Computed values

| compound | space group | case | functional | remark | result |
|---|---|---|---|---|---|
| AlV4GeC2 | P-6m2 | (0001) face | DFT-r2SCAN | - | surface formation energy 2.4 J m-2 |
| TcTiB2 | Pnma | - | linear response in r2SCAN | - | electron-phonon coupling constant λ 0.48 |
| MoOF3 | P21/c | carriers: electrons | DFT-HSE06 | without spin-orbit coupling | smallest HSE06 direct gap between the first and second conduction bands near the band edge (up to 5 eV) 0.00 eV |
| InLa3S6 | R-3 | - | r2SCAN+rVV10 | - | κ_lat along the a axis at 300 K from the phonon Boltzmann equation in r2SCAN 2.72 W/(m K); lattice contribution to the thermal conductivity along b at 300 K (Boltzmann transport, r2SCAN meta-GGA) 2.72 W/(m K); c-axis phonon thermal conductivity κph at T = 300 K (Boltzmann transport equation, r²SCAN meta-GGA) 1.87 W/(m K); phonon mean free path at 50% cumulative lattice thermal conductivity at 300 K (BTE, r2SCAN) 49.3 nm; average lattice thermal conductivity κL at 300 K without isotope scattering (Boltzmann transport equation, r2SCAN) 2.44 W/(m K); proportion of heat-carrying phonon scattering due to four-phonon interactions in an r2SCAN BTE calculation at 300 K 5.4 % |
| V2SiO4 | Fd-3m | temperature: 300 | Boltzmann equation in PET-OMat, on a structure that the potential relaxed and DFT didn't | without scattering by spins | orientationally averaged κph at T = 300 K from the BTE with MLIP force constants 26.32 W/(m K); phonon thermal conductivity in the direction of highest conductivity at 300 K from Boltzmann transport calculations with an ML potential 26.32 W/(m K); smallest eigenvalue of κ_lat (ML potential, phonon BTE, T = 300 K) 26.32 W/(m K); ratio of κL along the most conductive direction to that along the least conductive at 300 K (Boltzmann transport, ML interatomic potential) 1.00; direction-averaged LTC in the isotopically pure limit at 300 K (MLP-based phonon BTE) 26.77 W/(m K); lattice thermal conductivity κa at 300 K (Boltzmann transport, ML potential) 26.32 W/(m K) |
| Ba2AuBi | Fm-3m | - | r2SCAN+rVV10 | - | shear modulus 17 GPa; modulus of elasticity 45 GPa |
| Lu3PtAl3Ge2 | P-62m | - | r2SCAN+rVV10 | - | D_calc 9.45 g/cm^3; ΔE vs. competing phases -37 meV/atom; E_coh per atom 5.31 eV/atom; electronic DOS g(EF) 0.38 per eV per atom |
| InO2H | Pmn21 | - | Boltzmann equation in r2SCAN | - | relative coherence contribution to the lattice thermal conductivity at 300 K (BTE, r2SCAN) 0.79 %; ratio of maximum to minimum directional lattice thermal conductivity at 300 K from the Boltzmann transport equation with the r2SCAN functional 1.72; smallest eigenvalue of the κL tensor at 300 K (r2SCAN-BTE) 13.10 W/(m K); average relative linewidth ⟨Γ/ω⟩ at 300 K from the r2SCAN phonon Boltzmann equation 1.35 %; average lattice thermal conductivity at 300 K from the Boltzmann transport equation with r2SCAN 17.25 W/(m K) |